GW (G₀W₀@r2SCAN) gives tellurium on the silver site in Ag2HgSnSe4 (space group Pmn2_1) (substitution level 1/8) a theoretical largest gap near EF of 0.333 eV and a theoretical HOMO-LUMO energy gap ΔEHL of 0.333 eV.